DFT results

When P(O) in B-Ta2O5 (on the 8f site with 2 Ta neighbours at a mean 1.92 Å) is calculated with r2SCAN with HSE06 band edges (remark: this method missed its lab check on levels), the zero-phonon line (ZPL) for hole capture at q = -1 is 3.14 eV, the Franck–Condon shift for hole capture at charge -1 is 0.66 eV, the average vibrational quantum for hole capture by a center of charge -1 is 71 meV, the classical barrier height Eb for nonradiative h⁺ capture at q = -1 is 2.31 eV and the emission linewidth at room temperature for hole capture by the -1 charge state is 0.55 eV. We ran HSE06 on Re(Zr) in monoclinic ZrO2 and found that its zero-phonon line (ZPL) for hole capture at q = 0 is 2.98 eV, its Franck–Condon shift for hole capture at charge 0 is 1.37 eV, its average vibrational quantum for hole capture by a center of charge 0 is 59 meV, its lower bound to the Huang-Rhys S factor for hole capture at a centre in charge state 0 is 23.5, its classical barrier height Eb for nonradiative h⁺ capture at q = 0 is 0.47 eV and its vertical emission energy for radiative hole capture by the 0 state is 1.61 eV.